DFT results

Y4C4I3 (#12)
functional: r²SCAN+rVV10
mean plasma frequency within the layers: 3.52 eV